Calculated properties

| compound | case | functional | remark | nuclear quadrupole coupling constant C_Q of ¹⁷O [MHz] |
|---|---|---|---|---|
| amorphous indium gallium zinc oxide with an atomic ratio of In:Ga:Zn = 10:1:1 | O atom (bonded to 3 In and 1 Ga at 2.00 to 2.34 Å), quenched sample no. 6, free of defects | HSE06 on r2SCAN geometries | such values missed their lab check; a learned potential made the glass | -2.90 |
| amorphous ternary oxide containing indium and zinc in a mole ratio of 2 to 1 | O atom (bonded to 3 In and 1 Zn at 1.89 to 2.53 Å), quenched sample no. 7, free of defects | HSE06 on r2SCAN geometries | such values missed their lab check; a learned potential made the glass | -2.20 |